amorphous SiO2 with 4.1 OH per nm², reaction O-H* + Ru(EtCp)(NC4H4) → O-Ru(EtCp)* + pyrrole (Ru(EtCp)(NC4H4) = (ethylcyclopentadienyl)(pyrrolyl)ruthenium) at a full inhibitor layer of acetic acid (bound by AcOH + OH* → C2H3O2* + H2O; 3.4 per nm²), less one molecule per cell,, 1.45 nm² cell, gas at 10 Pa by transition-state theory on ωB97M-V//r2SCAN+rVV10 (remark: not checked against measurements; one patch of a glass that a learned potential made; the slab has a lower form; with estimated vibrations) -> Arrhenius activation energy of the reaction from the adsorbed state (250 °C) 1.51 eV, log10 of the rate constant of the reaction from the adsorbed state in s⁻¹ (250 °C) -2.5, log10 of the reverse rate constant in s⁻¹ (250 °C) 9.2, Arrhenius activation energy of desorption of the gaseous product (250 °C) 0.59 eV, log10 of the rate constant of desorption of the gaseous product in s⁻¹ (250 °C) 12.0, log10 of the reaction probability per collision (250 °C) -11.4
amorphous HfO<sub>2</sub> with 6.7 OH per 100 Å² of surface, reaction O-H* + HfCp(NMe2)3 → O-Hf(C5H5)(NMe2)2* + HNMe2 (HfCp(NMe2)3 = (cyclopentadienyl)tris(dimethylamido)hafnium) at a full inhibitor layer of 3-hexyne (bound by hexyne + H* → C6H11*; 2.5 per nm²), 1.19 nm² cell, gas at 10 Pa by transition-state theory on optB88-vdW//r2SCAN+rVV10 (remark: not checked against measurements; a surface atom is drawn up, over an unknown barrier; an unconfirmed saddle; one patch of a glass that a learned potential made; with estimated vibrations) -> Arrhenius activation energy of the reaction from the adsorbed state (250 °C) 2.03 eV, log10 of the rate constant of the reaction from the adsorbed state in s⁻¹ (250 °C) -11.5, log10 of the reverse rate constant in s⁻¹ (250 °C) 6.8, log10 of the reaction probability per collision (250 °C) -21.9
amorphous Al<sub>2</sub>O<sub>3</sub> with 7.2 OH per 100 Å² of surface, reaction O-H* + Mo(NtBu)2(NMe2)2 → O-Mo(NtBu)2(NMe2)* + HNMe2 (Mo(NtBu)2(NMe2)2 = bis(tert-butylimido)bis(dimethylamido)molybdenum) at a full inhibitor layer of acetylacetone (enol) (bound by Hacac + OH* → C5H7O2* + H2O; 3.6 per nm²), 1.11 nm² cell, gas at 10 Pa by transition-state theory on ωB97M-V//r2SCAN+rVV10 (remark: not checked against measurements; a surface atom is drawn up, over an unknown barrier; an unconfirmed saddle; crowded by its periodic images; one patch of a glass that a learned potential made; the slab has a lower form; with estimated vibrations) -> Arrhenius activation energy of the reaction from the adsorbed state (250 °C) 1.47 eV, log10 of the rate constant of the reaction from the adsorbed state in s⁻¹ (250 °C) -4.1
pristine Ru(0001), reaction Ru(tmm)(CO)3 → C7H5O3Ru* + H* (by C-H scission; Ru(tmm)(CO)3 = tricarbonyl(trimethylenemethane)ruthenium) at a full inhibitor layer of C6H6 (bound by C6H6 → C6H6*; 2.5 per nm²), 1.57 nm² cell, gas at 10 Pa by transition-state theory on r2SCAN+rVV10 (remark: not checked against measurements; an inhibitor lifts off the surface, over an unknown barrier; from a constrained structure, not a true saddle; includes a rearrangement of the surface; the inhibitors move aside, over an unknown barrier; the top may be a constrained point on the way into the layer; with estimated vibrations) -> Arrhenius activation energy of the reaction from the adsorbed state (250 °C) 1.28 eV, log10 of the prefactor of the reaction from the adsorbed state in s⁻¹ (250 °C) 12.1, log10 of the rate constant of the reaction from the adsorbed state in s⁻¹ (250 °C) -0.3, log10 of the reverse rate constant in s⁻¹ (250 °C) -19.1, log10 of the reaction probability per collision (250 °C) -13.7
NH<sub>2</sub>/NH-terminated amorphous Si<sub>3</sub>N<sub>4</sub> (4.3 NH<sub>2</sub>/nm², 4.3 NH/nm²), reaction N-H* + Mo(NtBu)2(NMe2)2 → N-Mo(NtBu)2(NMe2)* + HNMe2 (Mo(NtBu)2(NMe2)2 = bis(tert-butylimido)bis(dimethylamido)molybdenum) at a full inhibitor layer of butanal (bound by butanal → C4H8O*; 0.9 per nm²), 1.16 nm² cell, gas at 10 Pa by transition-state theory on HSE06-D3(BJ)//r2SCAN+rVV10 (remark: not checked against measurements; crowded by its periodic images; its edge-sharing tetrahedra may be unusually reactive; one patch of a glass that a learned potential made; the slab has a lower form; with estimated vibrations) -> Arrhenius activation energy of the reaction from the adsorbed state (250 °C) 0.74 eV, log10 of the rate constant of the reaction from the adsorbed state in s⁻¹ (250 °C) 4.3
pristine W(110), reaction HfCl4 → HfCl3* + Cl* at a full inhibitor layer of butylphosphonic acid (bound by BuPO3H2 → PC4H10O3* + ½ H2; 5.4 per nm²), less one molecule per cell,, 1.48 nm² cell, gas at 10 Pa by transition-state theory on optB88-vdW//r2SCAN+rVV10 (remark: not checked against measurements; from a constrained structure, not a true saddle; the inhibitors move aside, over an unknown barrier; the reference layer relaxed to a lower form; the top may be a constrained point on the way into the layer; with estimated vibrations) -> Arrhenius activation energy of the reaction from the adsorbed state (250 °C) 1.03 eV, log10 of the rate constant of the reaction from the adsorbed state in s⁻¹ (250 °C) 2.1, log10 of the reverse rate constant in s⁻¹ (250 °C) 6.0, log10 of the forward rate per site in s⁻¹, ignoring the reverse reaction (250 °C) -5.1